Simulation summary

Compound  Symmetry  Functional  Result
YMgScSe4 (yttrium magnesium scandium selenide)  No. 74  r²SCAN+rVV10  bulk over shear modulus 2.78; longitudinal sound speed 4.57 km/s; transverse sound speed 2.25 km/s; mean sound speed 2.53 km/s; Debye temperature 254 K; minimum lattice thermal conductivity 0.57 W/(m K)
intermetallic Mg4Pd2AgAu  No. 166  DFT (r2SCAN)  plasma frequency 7.57 eV; rms Fermi velocity 10.8 ×10⁵ m/s; resistivity times mean free path 9.59 ×10⁻¹⁶ Ω m²; lowest plasma frequency 7.39 eV; highest plasma frequency 7.66 eV; resistivity times mean free path along best axis 9.44 ×10⁻¹⁶ Ω m²